First-principles data

1. Sc6Sb3AsSe2 (space group C2/m), neutral antisite Sb on the Se sublattice, 36 atoms per supercell: LDA density of states within about 0.4 eV of the Fermi energy 0.368 states/eV per atom